First-principles data

rev-vdW-DF2 gives the reaction NbBr5* → NbBr4* + Br* on Si-terminated NbSi2(10-12) precovered with 3.3 N(CH3)2 per nm² (1.53 nm² cell) (remark: the saddle has no imaginary mode on a rigid slab; the search may have missed a lower arrangement of the layer) a breaking Nb-Br bond distance at the TS of 3.15 Å and a net Bader charge of the adsorbate at the transition state of -1.14 e.